monoclinic Al3BN4 (No. 8), n-type carriers; HSE06 + SOC; thermopower at 900 K for a doping level of 1e+18 cm⁻³ -639 μV/K; thermopower at 900 K for a doping level of 1e+19 cm⁻³ -442 μV/K; thermopower at 900 K for a doping level of 1e+20 cm⁻³ -259 μV/K; thermopower at 900 K for a doping level of 1e+21 cm⁻³ -115 μV/K
rhombohedral Se2Te (No. 166), n-type carriers; r2SCAN + SOC (remark: The undoped crystal's own electrons and holes change the coefficient by 10 μV/K or more up to 10¹⁸ per cm³ at 300 K, up to 10¹⁹ at 600 K and up to 10²⁰ at 900 K, and the second set's often at heavier doping and lower temperature too. Those values hang on the gap, and on giving electrons and holes the same relaxation time. r2SCAN usually makes a gap too narrow. HSE06 gives these bands a gap of 0.32 eV); thermopower at 900 K for a doping level of 1e+18 cm⁻³ -35 μV/K; thermopower at 900 K for a doping level of 1e+19 cm⁻³ -67 μV/K; thermopower at 900 K for a doping level of 1e+20 cm⁻³ -130 μV/K
monoclinic CaGeO3 (calcium metagermanate) (No. 15), holes in the valence band; r2SCAN + SOC; thermopower at 900 K for a doping level of 1e+18 cm⁻³ 795 μV/K; thermopower at 900 K for a doping level of 1e+19 cm⁻³ 596 μV/K; thermopower at 900 K for a doping level of 1e+20 cm⁻³ 398 μV/K; thermopower at 900 K for a doping level of 1e+21 cm⁻³ 201 μV/K
orthorhombic AlInO4Zn (No. 63), n-type carriers; r2SCAN + SOC; thermopower at 900 K for a doping level of 1e+18 cm⁻³ -476 μV/K; thermopower at 900 K for a doping level of 1e+19 cm⁻³ -281 μV/K; thermopower at 900 K for a doping level of 1e+20 cm⁻³ -113 μV/K
tetragonal BeHgTe2 (No. 122), holes in the valence band; HSE06 + SOC; thermopower at 900 K for a doping level of 1e+18 cm⁻³ 601 μV/K; thermopower at 900 K for a doping level of 1e+19 cm⁻³ 404 μV/K; thermopower at 900 K for a doping level of 1e+20 cm⁻³ 217 μV/K; thermopower at 900 K for a doping level of 1e+21 cm⁻³ 83 μV/K
monoclinic CdO6Pb2U (No. 14), holes in the valence band; HSE06 + SOC; thermopower at 900 K for a doping level of 1e+18 cm⁻³ 752 μV/K; thermopower at 900 K for a doping level of 1e+19 cm⁻³ 554 μV/K; thermopower at 900 K for a doping level of 1e+20 cm⁻³ 356 μV/K; thermopower at 900 K for a doping level of 1e+21 cm⁻³ 164 μV/K
CsCl-type TlI (Pm-3m), holes; r2SCAN + SOC (remark: The undoped crystal's own electrons and holes change the coefficient by 10 μV/K or more up to 10¹⁸ per cm³ at 900 K, and the second set's often at heavier doping and lower temperature too. Those values hang on the gap, and on giving electrons and holes the same relaxation time. r2SCAN usually makes a gap too narrow. HSE06 gives these bands a gap of 1.26 eV); thermopower at 900 K for a doping level of 1e+18 cm⁻³ 691 μV/K; thermopower at 900 K for a doping level of 1e+19 cm⁻³ 618 μV/K; thermopower at 900 K for a doping level of 1e+20 cm⁻³ 421 μV/K; thermopower at 900 K for a doping level of 1e+21 cm⁻³ 223 μV/K
cubic strontium fluoride, holes in the valence band; r2SCAN + SOC; thermopower at 900 K for a doping level of 1e+18 cm⁻³ 978 μV/K; thermopower at 900 K for a doping level of 1e+19 cm⁻³ 780 μV/K; thermopower at 900 K for a doping level of 1e+20 cm⁻³ 582 μV/K; thermopower at 900 K for a doping level of 1e+21 cm⁻³ 384 μV/K